Computed values

compound, space group, functional, volume [Å³/atom]
HfTiSi2O8, #119, PBEsol, 10
Ba2ScGaO4F2, I4/mmm, CHGNet 0.3.0 (machine-learned potential), 14